r2SCAN run on Nb3Mn5Co3Al [P3m1, No. 156] finished: density of states within about 0.4 eV of the Fermi energy = 1.137 states/eV per atom
r2SCAN+D3(BJ) run on CdI2-type zirconium ditelluride, Pb incorporated on the Zr sublattice, 1 in 9 finished: density of states within about 0.4 eV of the Fermi energy = 0.330 states/eV per atom
HSE06 run on ZrTa2AlC2 [P6_3/mmc, No. 194], neutral O interstitial, 48-atom cell (remark: doubtful: the average over energy may be far from the value at the Fermi level itself, and can even change the other way) finished: density of states within about 0.4 eV of the Fermi energy = 0.230 states/eV per atom
optPBE-vdW run on aluminum diboride [P6/mmm, No. 191], Mo incorporated on the Al sublattice, 1 in 24 (remark: doubtful) finished: density of states within about 0.4 eV of the Fermi energy = 0.131 states/eV per atom
rev-vdW-DF2 run on CdSn2Te3 [I4/mmm], neutral Sn vacancy, 30-atom cell finished: density of states within about 0.4 eV of the Fermi energy = 0.308 states/eV per atom
HSE06 run on La5Ga2 [C2/c, No. 15], In incorporated on the Ga sublattice, 1 in 8 (remark: doubtful: the cells may differ in a second way, such as a distortion that only some of them made, so their differences needn't come from the stated change) finished: density of states within about 0.4 eV of the Fermi energy = 0.877 states/eV per atom
optB88-vdW run on ZrTiV2N4 [R-3m, No. 166], P incorporated on the N sublattice (next to 3 Ti and 3 Zr), 4.17% P (remark: doubtful: the cells may differ in a second way, such as a distortion that only some of them made, so their differences needn't come from the stated change) finished: density of states within about 0.4 eV of the Fermi energy = 0.576 states/eV per atom
LDA run on Ca2Ir3AuGe4 [P-4m2] finished: density of states within about 0.4 eV of the Fermi energy = 0.561 states/eV per atom
PBEsol run on HfZr6C2N5 [Imm2, No. 44], P incorporated on the N sublattice (site 4 of 5), 1 in 10 finished: density of states within about 0.4 eV of the Fermi energy = 0.283 states/eV per atom
SG4 run on Ta2MoZnGa [Pmc2_1, No. 26] finished: density of states within about 0.4 eV of the Fermi energy = 0.363 states/eV per atom
r2SCAN+rVV10 run on CaCo4P2 [P4_2/mnm, No. 136], neutral Co vacancy, 28-atom cell (remark: doubtful: the cells may be in different spin or electronic states, so their differences needn't come from the stated change) finished: density of states within about 0.4 eV of the Fermi energy = 0.712 states/eV per atom, total magnetization of the cell = 11.4 Bohr magnetons
r2SCAN-L run on ZrTiFe4Zn40 [F-43m] finished: density of states within about 0.4 eV of the Fermi energy = 0.332 states/eV per atom, mixing energy relative to ZrFe2Zn20 and TiFe2Zn20 in the Fd-3m structure = -0.077 meV per atom
PBEsol run on ZrPdNiSn [F-43m, No. 216], Ta incorporated on the Zr sublattice, 1 in 8 finished: density of states within about 0.4 eV of the Fermi energy = 0.489 states/eV per atom
PBEsol run on Sc3CoIn2 [P4/mmm], neutral Co interstitial, 24-atom cell finished: density of states within about 0.4 eV of the Fermi energy = 0.614 states/eV per atom, near-EF spin polarization = -1.37 %, total magnetization of the cell = 2.059 Bohr magnetons, largest on-site spin moment = 0.818 Bohr magnetons
PBEsol run on Ti4SnBiN2 [P-6m2] finished: density of states within about 0.4 eV of the Fermi energy = 0.588 states/eV per atom
r2SCAN run on WVS3Se [Imm2, No. 44], neutral W vacancy, 24-atom cell finished: density of states within about 0.4 eV of the Fermi energy = 0.240 states/eV per atom, near-EF spin polarization = -13.92 %, total magnetization of the cell = 3.979 Bohr magnetons, largest on-site spin moment = 1.022 Bohr magnetons
HISS run on Mg3Cu2Zn2P4 [P-3m1, No. 164] finished: density of states within about 0.4 eV of the Fermi energy = 0.011 states/eV per atom
r2SCAN run on Ni3CuS8 [R-3, No. 148], Zn incorporated on the Ni sublattice, 1 in 6 (remark: doubtful: the cells may be in different spin or electronic states, so their differences needn't come from the stated change) finished: density of states within about 0.4 eV of the Fermi energy = 0.270 states/eV per atom
r2SCAN+D4 run on AgCu15Al4 [P4/mmm, No. 123] finished: density of states within about 0.4 eV of the Fermi energy = 0.298 states/eV per atom
r2SCAN run on Ba2TiNbO6 [Fm-3m, No. 225], neutral interstitial Ba, 30-atom cell finished: density of states within about 0.4 eV of the Fermi energy = 0.244 states/eV per atom
HSE12 run on Nb3S4 [P6_3/m, No. 176], C incorporated on the S sublattice (4-fold site), 6.25% C finished: density of states within about 0.4 eV of the Fermi energy = 0.133 states/eV per atom
r2SCAN run on NiHfP2 [P4/nmm, No. 129], neutral interstitial P, 32-atom cell (remark: doubtful: the average over energy may be far from the value at the Fermi level itself, and can even change the other way) finished: density of states within about 0.4 eV of the Fermi energy = 0.373 states/eV per atom
HSE12s run on Sc2Pd4ZnIn [R-3m, No. 166] finished: density of states within about 0.4 eV of the Fermi energy = 0.417 states/eV per atom
vdW-DF-cx run on tantalum disilicide [P3_112, No. 151], Ir incorporated on the Si sublattice, 1 in 18 finished: density of states within about 0.4 eV of the Fermi energy = 0.361 states/eV per atom